- wurtzite gallium mononitride (P63mc, No. 186), Al–Mn complex (Al(Ga)–Mn(Ga)), charge +1, spin 3/2, about C1 symmetry, nucleus: Ga with 4 N at 1.93 to 2.00 Å, 3.19 Å from the atom with the most spin: DD-PBE0 on HSE06 geometries (remark: the isotropic part lacks core polarization) isotropic hf interaction constant a of ⁶⁹Ga 23.3 MHz, Ga-69 dipolar hyperfine constant A_dip (A∥ = A_iso + 2A_dip) 1.58 MHz